According to r2SCAN+rVV10, Bi₄Se₅ in #166 has a V/N of 29.6 A^3/atom.